Computed values

As measured, BaC2 (I4/mmm) has a formation enthalpy of -17.7 kcal/mol (298 K). Within B3LYP, CaC2-type BaC$_2$ is found to have a ΔE$_f$ of -0.2 eV/atom.
Measurements on HgF2 (Fm-3m) find a formation enthalpy of -422.58 kJ/mol, or -1.4599 eV/atom (298 K). cubic HgF$_2$ was studied in r2SCAN+rVV10, where its ΔE$_f$ equals -1.7 eV/atom.